{"formula": "Ni4GaSi", "sg": "Pmc21", "xc": "r2SCAN", "mean Bader atomic volume of nickel [Å3]": 11.1, "mean Bader atomic volume of gallium [Å3]": 11.0, "mean Bader atomic volume of silicon [Å3]": 10.5}
{"formula": "Pt7SnSb2", "sg": "I4/mmm", "xc": "r2SCAN", "mean Bader atomic volume of platinum [Å3]": 19.2, "mean Bader atomic volume of tin [Å3]": 13.6, "mean Bader atomic volume of antimony [Å3]": 16.8}